amorphous In-Ga-Zn oxide (In:Ga:Zn = 2:1:2), O atom (bonded to 1 In, 1 Ga and 2 Zn; 3.66 Å from the defect) at interstitial H (charge -1; as H on metal; nearest metals Ga at 1.6 Å, Ga at 2.1 Å, Zn at 2.9 Å, Ga at 3.2 Å and Ga at 3.2 Å) by r²SCAN (remark: such values missed their lab check; a learned potential made the glass; usually not the lowest form at this charge) → ¹⁷O quadrupolar coupling constant C_Q 3.93 MHz, quadrupolar asymmetry parameter η_Q 0.38